Calculated properties

wurtzite AlN (space group P63mc), Ga on Al's site next to a vacancy of N, charge -2, spin 1/2, about Cs symmetry, nucleus: N with 4 Al at 1.88 to 2.01 Å, 2.01 Å from the atom with the most spin, mean of 2 alike / r2SCAN on HSE06 geometries (remark: in a test radical the isotropic part was over 25% off the all-electron value) / isotropic ¹⁴N hyperfine coupling a 17.9 MHz / axial ¹⁴N hyperfine coupling b (A∥ = a + 2b) 1.42 MHz